| crystal | symmetry | case | method | remark | formation enthalpy [eV] |
|---|---|---|---|---|---|
| strontium bismuth arsenide Sr5BiAs2 | I4/mcm | neutral point defect v(Sr) (4-fold site), 32-atom cell, from the pure elements | optB88-vdW | doubtful: it includes the strain energy of another functional's geometry | 1.54 |
| titanium tantalum nitride Ti3TaN | Pm-3m | neutral point defect v(Ti), 40-atom cell, from the pure elements | DFT-PBEsol | - | 4.33 |
| intermetallic TiNb2WAl12 | Cmm2 | neutral point defect Nb(Al) (next to 8 Al, 1 Nb, 1 Ti and 2 W), 48-atom cell, from the pure elements | DFT-HSE06 | doubtful: it includes the strain energy of another functional's geometry | 1.05 |
| Sr3VSi2O8 | P-3m1 | neutral point defect Va(Sr) (6-fold site), 42-atom cell, from the pure elements | DFT-HSE06 | doubtful: it includes the strain energy of another functional's geometry | 3.92 |
| Rh3Sn | P63/mmc | neutral Sn-on-Rh antisite, 24-atom cell, Sn-rich | SCAN | doubtful: it includes the strain energy of another functional's geometry | -0.28 |
| intermetallic Ba2NiCu | R3m | neutral point defect Cu(Ni), 28-atom cell, from the pure elements | DFT-PBEsol | - | -0.07 |
| NbMo3Se6Te2 | P3m1 | neutral Mo-on-Se antisite (site 4 of 6), 36-atom cell, from the pure elements | DFT-r2SCAN | doubtful: it includes the strain energy of another functional's geometry | 3.66 |
| intermetallic Nb14WZn | P4/mmm | neutral point defect H(i), 32-atom cell, from the pure elements | PET-MAD-S 1.6 (machine-learned potential) | - | -0.47 |
| CaMg2Cu4 | I4/mmm | neutral Cu vacancy, 28-atom cell, from the pure elements | DFT-HSE06 | doubtful: it includes the strain energy of another functional's geometry | 0.56 |
| WMoO4 | P-6m2 | neutral W vacancy, under +2% of biaxial strain in the (0001) plane, 24-atom cell, from the pure elements | DFT-r2SCAN | doubtful: it includes the strain energy of another functional's geometry | 5.19 |
| Sr2Cu4AsSb3 | P-4m2 | neutral point defect v(Cu) (site 2 of 3), 30-atom cell, from the pure elements | DFT-HSE06 | doubtful: it includes the strain energy of another functional's geometry | 0.74 |
| intermetallic Ag7Cu | P-1 | neutral point defect v(Ag) (site 4 of 4), 24-atom cell, Cu-rich | DFT (LDA) | doubtful: it includes the strain energy of another functional's geometry | 1.37 |